| Compound | Space group | Functional | Remark | net spin moment [μ_B/atom] |
|---|---|---|---|---|
| IrMg2O4 | I4/mmm | r2SCAN | the magnetic order is undecided | 0.14 |
| NiFeB | Pnma | r2SCAN | - | 0.93 |
| MnCuO2 | Pnma | r2SCAN+U | - | 0.00 |
| V3Zn3C | Fd-3m | PBEsol | - | 0.00 |
| LaMnRhO4 | P4/nmm | r2SCAN+U | the magnetic order is undecided | 0.63 |
| Fe2Zn3SiS8 | P21 | r2SCAN | - | 0.00 |
| Y2CaTe4 | Fd-3m | r2SCAN+rVV10 | - | 0.00 |
| NbZnF6 | P-1 | r2SCAN | - | 0.00 |